Task: estimate the r2SCAN meta-GGA result for SrC3I (space group P21/m).
Answer: calculated band gap Eg 0.00 eV

Q: What does r2SCAN meta-GGA give for rhenium disilicide (ReSi2) (space group P6222)?
A: The ΔHf is -0.05 eV atom⁻¹.
When ReSi2 (MoSi2 type, I4/mmm) is measured, the formation enthalpy is -16.6 kcal/mol, or -0.24 eV/atom (298 K).

Q: What does r2SCAN meta-GGA give for Al7Ba4Ge16 (space group P-43n)?
A: The average volume per atom is 23.7 Å³/atom.

Task: estimate the r2SCAN meta-GGA result for the (101) facet of Ga2BeO4 (space group I-42d).
Answer: IP 6.62 eV

Task: estimate the r2SCAN meta-GGA result for Ga19Sb15P4 (space group R3).
Answer: G-modulus 38 GPa and Young's modulus (Y) 94 GPa

Task: estimate the r2SCAN meta-GGA result for the (10-11) facet of Zr3O2 (space group R-3c).
Answer: surface energy per unit area 1.77 J/m^2

Task: estimate the r2SCAN meta-GGA result for magnesium aluminate spinel.
Answer: optical dielectric constant calculated with r2SCAN 2.90
As measured, it has an electronic permittivity of 3 (from n squared).

Task: estimate the r2SCAN with the gap of HSE06, with independent particles result for Co2ZrHfSb2 (space group P-4m2).
Answer: Im(ñ) of the film at 365 nm 3.33 and film RI at 365 nm 4.04